DFT results

A (110)-oriented surface of LiAg23RuSb7O32 (space group C2, no. 5) was studied in r2SCAN (remark: perhaps lowered by a distortion), where its E_surf equals 0.71 J m⁻².
Within HSE06, KTaSi2O7 (space group P4bm, no. 100) is found to have a computed bandgap of 5.77 eV.
ZrTi2N3 (space group Immm) was studied in r2SCAN, where its magnetic moment per atom equals 0.00 Bohr magnetons per atom.
Within r2SCAN, Ba2As7Br (space group P21/m, no. 11) is found to have a formation energy of -0.86 eV/atom.
Within r2SCAN, TbNi3GaB (space group P6/mmm, no. 191) is found to have a mass per unit volume of 8.94 g/cm3, a formation energy with respect to competing phases of -26 meV per atom and a DOS at the Fermi level of 0.58 per eV per atom.
Within G0W0 with spin-orbit coupling, MgIn2N2 (space group R-3m, no. 166) is found to have a computed bandgap of 1.02 eV.
Within r2SCAN, NaSrPd6Si (space group F-43m, no. 216) is found to have a magnetic moment per atom of 0.00 Bohr magnetons per atom.
Within optB86b-vdW, NbBr2 (space group I4/m) is found to have a formation energy of -0.76 eV/atom.